First-principles data

clean Cu(111) surface, bis(ethylcyclopentadienyl)ruthenium adsorbed on a full inhibitor layer of butylamine (bound by BuNH2 → C4H10N* + ½ H2; 6.1 per nm²), 1.48 nm² of surface per supercell / rev-vdW-DF2//r2SCAN+rVV10 (remark: not checked against measurements) / molecular adsorption energy (negative if bound) -0.36 eV
short-circuited IrO2(101)/wz-AlN(0001)/IrO2(101) heterostructure with each electrode terminated by its O plane, film thickness 8 cation planes, misfit strain taken up by rutile IrO2, no domain walls / r2SCAN+rVV10 (remark: not checked against measurements; an electrode reconstructed; an interface reacted) / out-of-plane zero-field polarization of the structure in the film's middle (counted from the layered hexagonal structure) 133.8 μC/cm² / electric displacement field in the film's middle 132.8 μC/cm² / out-of-plane strain in the film's middle (relative to the bulk at the same in-plane lattice) -0.1 %
bare TiN(100), bis(cyclopentadienyl)ruthenium adsorbed on a full inhibitor layer of 3-hexyne (bound by hexyne → C6H9* + ½ H2; 2.8 per nm²), less one molecule per cell,, 1.78 nm² cell, gas at 10 Pa / transition-state theory on r2SCAN+rVV10 (remark: not checked against measurements; with estimated vibrations) / log10 of the equilibrium fractional coverage by the intact molecule, ignoring reactions (250 °C) -4.2
InGaZnO4 [P2/m], Rh on Ga's site, with its cations ordered, net spin 0 μB at charge +2 and 1 μB at charge +1 / DD-r2SCAN / transition level above valence band (+2/+1) 0.99 eV / transition level below conduction band (+2/+1) 3.10 eV
m-Hf0.5Zr0.5O2 (-101) slab in vacuum (P21/c, 8 cation layers), alternately stacked hafnium and zirconium planes, uncoated / HSE06 on r2SCAN+rVV10 geometries (remark: not checked against measurements) / surface energy (mean of both faces) 1.41 J/m² / energy relative to the bulk monoclinic (P21/c) phase 385.6 meV per cation / magnitude of the difference between its faces' vacuum levels 0.00 eV
orthorhombic ZrNbP [No. 62], r2SCAN-relaxed structure, b < a < c / DFT-PBEsol / ballistic conductance per area (across the (111) plane) 0.395 ×10¹⁵ S/m²
gaseous SnH2(iPr), name: dihydrido(isopropyl)tin / ωB97M-V//ωB97X-D3(BJ) / Sn 5p share of the extra electron's orbital in the relaxed anion 62 % / Sn 5s share of the extra electron's orbital in the relaxed anion 19 % / H 1s share of the extra electron's orbital in the relaxed anion 9 % / C 2p share of the extra electron's orbital in the relaxed anion 9 % / root-mean-square radius of the extra electron's orbital in the relaxed anion 2.0 Å
initially clean monoclinic HfO2(-111) with 5.3 HF per nm² adsorbed, reaction HF(g) → HF(surface, split or whole), periodic surface cell, 1.31 nm² in area / r2SCAN+rVV10 (remark: not checked against measurements; a rebuilt layer, which a real surface needn't reach) / mean reaction energy (from zero up to this coverage) -1.96 eV / mean reaction energy (from 3.1 per nm² up to this coverage) -1.77 eV
gas-phase reaction Ru(nacnac)3 → Ru(nacnac)2 + nacnac, nacnac: N,N'-dimethyl-2,4-pentanediiminato / a collision-limit estimate on ωB97M-V//PBE0-D3(BJ) (remark: not checked against measurements; a ground state's spin is unsure) / log10 of an upper bound on the high-pressure rate constant in s⁻¹ (200 °C) -13.8 / log10 of an upper bound on the high-pressure rate constant in s⁻¹ (300 °C) -7.4 / log10 of an upper bound on the high-pressure rate constant in s⁻¹ (400 °C) -3.0
trigonal LiNbO3, point defect La_{Li}, chemical potentials referenced to the elemental phases / rev-vdW-DF2 with HSE06 band edges (remark: not checked against measurements) / formation energy with Fermi level in mid gap -3.69 eV / most stable charge with Fermi level in mid gap 2 e
AlH3(N(CH3)3) adsorbed on Al/Ni-terminated NiAl(110) precovered with 3.2 CH2CHCH2 per nm², slab area 0.94 × 10⁻¹⁴ cm² per cell / rev-vdW-DF2 / longest Al-H bond length within the adsorbate 1.77 Å
conversion of [MoO2(O2)(H2O)2] to [MoO2(O2)(OH)]⁻ in water by H⁺ dissociation coupled with H2O elimination, ligand, in any protonation state: peroxide / ωB97M-V/SMD//B3LYP-D4 with 12 explicit outer waters (remark: this method missed its lab check; the method's mean absolute error on like measurements is 1.6 log units) / pKa at 25 °C 2.3 / standard Gibbs energy of reaction at 25 °C 13.0 kJ/mol
ZrCp(NMe2)3 adsorbed on β-Si3N4(0001) with 6.0 NH2 and 6.0 NH per nm², associative (non-dissociative) adsorption at 0.67 nm⁻² / r2SCAN+rVV10 / deformation energy of the surface 0.02 eV / deformation energy of the adsorbate 0.09 eV / interaction energy of the deformed adsorbate and surface -1.04 eV / nonlocal dispersion term of the adsorption energy -0.60 eV
the gas-phase reaction GaEt3(NH3) → GaEt3 + NH3 / a collision-limit estimate on r2SCAN-D4//PBE0-D3(BJ) (remark: not checked against measurements) / log10 of an upper bound on the high-pressure rate constant in s⁻¹ (200 °C) 9.4 / log10 of an upper bound on the high-pressure rate constant in s⁻¹ (300 °C) 10.7 / log10 of an upper bound on the high-pressure rate constant in s⁻¹ (400 °C) 11.6
clean Mo(110) surface, Ta atom (in Cl4Ta; bonded to 4 Cl, and to 4 Mo of the surface) of the adsorbed product of the step TaCl5 → TaCl4* + Cl*, adsorbed at a surface density of 0.89 × 10¹⁴ per cm² / RPBE ΔSCF on r2SCAN+rVV10 geometries (remark: not checked against measurements; the product may have lower forms; less sure for a transition metal in a compound) / core-level Ta 4f7/2 binding-energy shift (relative to Ta bonded to 5 Cl in gaseous TaCl5, after adding the adsorbate-free surface's work function) -5.71 eV
reaction 2 MoOCl4(g) + 7/6 Si3H8(g) → MoSi2(s) + MoO2Cl2(g) + 3/2 SiCl4(g) + 14/3 H2(g) / CCSD(T) with measured sublimation enthalpies and rev-vdW-DF2's formation energy of the solid / reaction enthalpy at 298 K -8.09 eV